DFT results

Compound, Case, Method, Shortest nonbonded distance from adsorbate C to surface H [Å]
W(CO)6 adsorbed on α-cristobalite SiO2(101) with 4.9 Si-CH3 per nm², "coverage 0.61 per nm², intact", r²SCAN+rVV10, 2.69